Simulation summary

With r²SCAN shifted to the HSE06 gap, we obtain for Dy$_3$ONS$_2$ [C2/m, No. 12] a RI (long-wavelength limit) of 2.32, a high-frequency dielectric constant ε$_∞$ of 5.40, an optical constant n at 589 nm of 2.42, a birefringence Δn at long wavelengths of 0.038, a birefringence value (Δn) at λ = 589 nm of 0.046 and an Abbe's number of 18.
With r²SCAN+U, we obtain for FeLi$_2$O$_3$ [C2, No. 5] a magnetization M of 0.00 Bohr magnetons per atom.